DFT-r2SCAN predicts that Hf5Zn4Al in P4/mmm has a resistivity × MFP, worst axis of 53.1 ×10⁻¹⁶ Ω m². DFT-r2SCAN gives Hf2GaGe3 in Amm2 a resistivity × MFP, worst axis of 31.0 ×10⁻¹⁶ Ω m². DFT-r2SCAN gives Zr3Co2Si4 in C2/m a resistivity × MFP, worst axis of 55.6 ×10⁻¹⁶ Ω m². DFT-r2SCAN gives PdCu4Ge in C2/m a resistivity × MFP, worst axis of 11.2 ×10⁻¹⁶ Ω m². DFT-r2SCAN predicts that Tb4Ni10Ga21 in C2/m has a resistivity × MFP, worst axis of 73.1 ×10⁻¹⁶ Ω m². DFT-r2SCAN predicts that ZrRuIn5 in P4/mmm has a resistivity × MFP, worst axis of 19.4 ×10⁻¹⁶ Ω m². DFT-r2SCAN gives Mg2In5 in C2/c a resistivity × MFP, worst axis of 12.0 ×10⁻¹⁶ Ω m². DFT-r2SCAN gives CaInSn in P21/c a resistivity × MFP, worst axis of 174 ×10⁻¹⁶ Ω m². DFT-r2SCAN gives CuAu4Zn5 in P4/mmm a resistivity × MFP, worst axis of 11.1 ×10⁻¹⁶ Ω m². DFT-r2SCAN predicts that TiPdBi in I4/mmm has a resistivity × MFP, worst axis of 27.8 ×10⁻¹⁶ Ω m² and a current spin polarisation P of -22 %. DFT-r2SCAN predicts that Hf2Pd9In in P4/mmm has a resistivity × MFP, worst axis of 39.4 ×10⁻¹⁶ Ω m². DFT-r2SCAN gives RhPd2Au in R-3m a resistivity × MFP, worst axis of 11.3 ×10⁻¹⁶ Ω m² and a current spin polarisation P of 6 %.